Calculated properties

- a-InGaZnO$_4$ (cooling rate 3 K/ps), In atom (neighbours O at 2.08, 2.08, 2.15 and 2.20 Å; H at 1.82 Å; nearest metal In at 3.17 Å; 1.82 Å from the defect) at interstitial H (charge -1; as H on metal; nearest metals In at 1.8 Å, Ga at 2.7 Å, Zn at 2.9 Å, Ga at 2.9 Å and In at 2.9 Å): LAK on r2SCAN geometries (remark: such values missed their lab check, which had only other elements; a learned potential made the glass; usually not the lowest form at this charge; includes a lasting rearrangement of the glass) quadrupole coupling C_Q of ¹¹⁵In 222 MHz, field-gradient asymmetry η 0.87